First-principles data

When NbLiS2 (P63/mmc) is measured, a = 3.331, c = 12.9 Å. Calculations on 2H-NbLiS2 with GGA-PBE yield an a of 3.371 Å, a c of 12.91 Å, a calculated density of 4.285 g/cm3, a mean nearest-neighbour distance of 2.516 Å, a minimum distance from Nb to its nearest neighbors of 2.503 Å and a longest Nb bond length in the first coordination shell of 2.503 Å.
With WC, we obtain for SnZnLu6C2 [P4/mmm] an average DOS within approximately ±0.2 eV of the Fermi level of 0.371 states/eV per atom.
With GGA-PBE, we obtain for NaCl-type tin monophosphide (uniaxially strained by +4.5% along [001], zero transverse strain) a computed electronic band gap of 0.00 eV.
Calculations on 3R-calcium disilicide [R-3m] with r²SCAN yield an average DOS within approximately ±0.2 eV of the Fermi level of 0.190 states/eV per atom and an average Fermi velocity of 4.012 10⁵ m/s.